DFT results

Compound	Space group	Case	Method	Remark	Barrier to splitting adsorbed H2O in r2SCAN [eV]	Transition-state energy for splitting H2O in r2SCAN [eV]
Hf12Re5Os4Au5	C2/m	(001) surface	r2SCAN meta-GGA	on the HfAu side of (001), O next to Hf, H to Au and Hf	0.31	-0.94